With r2SCAN ΔSCF, we obtain for a Ga atom (with a share of the trapped electrons; neighbours O at 1.86, 1.99, 2.03 and 2.07 Å; nearest metal Ga at 2.61 Å; 1.84 Å from the defect) at an O vacancy (charge 0; the missing O was bonded to 3 Ga; nearest metals Ga at 1.6 Å, Ga at 1.8 Å, Ga at 2.4 Å, Zn at 2.7 Å and Ga at 3.5 Å) in a-InGaZnO (In:Ga:Zn = 1:2:1) (remark: not checked against measurements; a learned potential made the glass) a ΔBE(Ga 2p) relative to the Ga mean in the defect-free film of -0.30 eV.
With DFT (LDA), we obtain for ZrO2 (tetragonal, P42/nmc) with [Y] = 12.5% of cation sites, compensating [V_O] = 3.12% of O sites and the dopants filling consecutive cation planes normal to the FE-phase b axis one by one (relaxed lattice, Zr28Y4O62 simulation cell) (remark: the same calculation in r2SCAN+rVV10 missed its lab check; the tetragonal cell is distorted, and is tetragonal only on average) an average clamped static dielectric constant of 31.2, a lowest principal low-frequency permittivity at constant strain, electronic plus ionic of 26.5, an intermediate principal static dielectric constant at constant strain of 30.3 and a highest principal static k value at fixed strain of 36.7.
Calculations on an isolated Be⁰–B⁰ atom pair (lowest-energy electronic solution found, vs. two non-interacting atoms) with scalar-relativistic MP2 (remark: not checked against measurements) yield an energy relative to the separated atoms at R = 1.2 Å of 3.832 eV, an energy relative to the separated atoms at R = 1.3 Å of 1.791 eV, an energy relative to the separated atoms at R = 1.4 Å of 0.527 eV and an energy relative to the separated atoms at R = 1.5 Å of -0.188 eV.
With r2SCAN on HSE06 geometries, we obtain for As on Zr's site in monoclinic ZrO2 [P21/c] (charge -2, spin 1/2, about C1 symmetry, nucleus: Zr with 7 O at 2.06 to 2.28 Å, 3.16 Å from the atom with the most spin) (remark: this charge is never the stable one; the isotropic part is numerically unsure by about 3 MHz; the isotropic part lacks core polarization; in a test radical the isotropic part was over 25% off the all-electron value) a ⁹¹Zr isotropic hyperfine coupling constant of 6.30 MHz.
With LC-ωPBE-D3(BJ)/SMD//B3LYP-D4, we obtain for the aqueous cleavage of the Si-C bond of Si(OSiH3)2(OH)-CH3 (a cluster model of a low-k organosilicate) by HF2⁻ (3 further explicit waters, etchant at 1 mol/L, an alternative to the lowest path found, associative path) (remark: this method missed its lab check) a ΔG‡ at 25 °C (maximum rise in G from the reactants or any prior minimum) of 171.6 kJ mol⁻¹.
Calculations on the etch step (*Si)SiCl3 + HCl(g) → *SiH + SiCl4(g) (HCl breaking the last Si-Si back bond) on Si(111), with one H on each top Si atom (1.15 nm² cell) with r2SCAN+rVV10 yield an interatomic Si-Cl distance in the activated complex (bond made by the reaction) of 2.59 Å, an interatomic Si-H distance in the activated complex (bond made by the reaction) of 1.86 Å, a Cl-H separation at the saddle point (bond broken in the reaction) of 1.72 Å, a Si-Si interatomic distance at the saddle point, a bond the reaction breaks of 2.75 Å and a lower-bound estimate of the imaginary harmonic frequency at the transition state of 840 cm^-1.
With DFT (r2SCAN), we obtain for an O atom (bonded to 2 In, 1 Ga and 1 Zn; 2.86 Å from the defect) at an O vacancy holding one H (charge +1; as H on metal; the missing O was bonded to 2 In and 1 Ga; nearest metals Ga at 1.8 Å, In at 2.3 Å, In at 2.4 Å, Ga at 3.3 Å and Zn at 3.4 Å) in low-density amorphous InGaZnO4 (4.75 g/cm³) (remark: such values missed their lab check; a learned potential made the glass) an oxygen-17 quadrupolar coupling C_Q of 1.03 MHz and a quadrupolar asymmetry of 0.77.
Calculations on Ti substituting for Ge in alpha-GeTe with r2SCAN+rVV10 with HSE06 band edges (remark: spin-orbit coupling matters here, and is left out; less sure for a partly filled d or f shell; a charge may not be stable; this method missed its lab check) yield a (2+/+) double donor level above the valence band of 0.08 eV and a (2+/+) double donor level below the conduction band of 0.64 eV.
With HSE06+D3(BJ)//r2SCAN+rVV10, we obtain for Ru_4/ML-MoSe2 (ML = monolayer) (non-reacted adsorption configuration) (remark: the same calculation in r2SCAN+rVV10 missed its lab check; the program warned about an electronic state; the flat form isn't level) an energy of the heaped or upright form less the flat-lying form of -0.71 eV.
With PBE0-D3(BJ)//ωB97X-D3(BJ), we obtain for the gas-phase electron-impact dissociative ionization Pt(CO) + e⁻ → Pt⁺ + CO + 2e⁻ (remark: not checked against measurements; includes a large, rough spin-orbit shift) a thermochemical threshold at 0 K of 11.95 eV.
With transition-state theory on RPBE with PBEsol's prefactor, we obtain for a single Rh adatom at an A step (with a square microfacet) of Ru(0001) (remark: the same calculation in r2SCAN+rVV10 missed its lab check on barriers; the prefactor is assumed, and may be tenfold off) a single-path rate of adatom descent at the step via atomic exchange at 25 °C of 6.9 s⁻¹, a single-path rate of adatom descent at the step via atomic exchange at 100 °C of 1500 s⁻¹, a single-path rate of adatom descent at the step via atomic exchange at 250 °C of 740000 s⁻¹ and a single-path rate of adatom descent at the step via atomic exchange at 400 °C of 2.3e+07 s⁻¹.
Calculations on gaseous AlH2 (name: aluminium dihydride) with r2SCAN-D4//ωB97X-D3(BJ) (remark: not checked against measurements) yield a VIE of 8.05 eV, an EA_v of 0.58 eV, an EA_ad of 0.93 eV and a vertical photodetachment energy of the anion of 1.19 eV.
Calculations on the gas-phase reaction ReCp(CO)2(NMe3) → ReCp(CO)2 + NMe3 with ωB97M(2)//PBE0-D3(BJ) (remark: not checked against measurements) yield a bond strength as the dissociation enthalpy at T = 298 K of 193.3 kJ mol⁻¹.
With r2SCAN + Boltzmann transport with a constant relaxation time, we obtain for MoSi2-type PdTi2 [I4/mmm] (r²SCAN geometry) (remark: this method missed its lab check on Hall coefficients for a constant mean free path) an ordinary low-field Hall coefficient R_H for B ∥ a at 295 K (negative for electrons) of 0.681 ×10⁻¹⁰ m³/C, a R_H (ordinary, B → 0, B ∥ c, T = 295 K, negative if electron-like) of -0.726 ×10⁻¹⁰ m³/C and a low-field ordinary Hall constant at 295 K, averaged over field directions (positive if hole-like) of 0.212 ×10⁻¹⁰ m³/C.
With rev-vdW-DF2, we obtain for MoO(NH3)* dissociation to Mo(NH3)* and O* on the Mo/N termination of β-Mo2N(001) a length of the breaking Mo-O bond in the transition state of 2.99 Å, an imaginary frequency of the transition state (magnitude, rigid slab) of 55 cm^-1, a net adsorbate charge at the transition state from Bader analysis of -0.56 e and a ΔZPE‡ (forward) of -0.03 eV.
Calculations on a free-standing (100) film of 6 cation layers cut from monoclinic (P21/c) HfO2 (with 1 × (O added as a peroxide) on each face per 27 Å² cell) with HSE06 on r2SCAN+rVV10 geometries (remark: not checked against measurements) yield a surface formation energy (mean of both faces, relative to the crystal and free O2 at 0 K) of 2.20 J m⁻², an energy above the monoclinic bulk (space group P21/c), with O2 referenced to the free molecule at 0 K of 622.9 meV per cation, an energy change on O2 uptake by the bare film to form peroxide, per oxygen atom added (negative if favored) of 0.644 eV, an abs. face-to-face vacuum-level offset of 0.96 eV and an ionization energy shift with respect to the bare film (referenced to the bulk band edge, average of both faces) of 0.71 eV.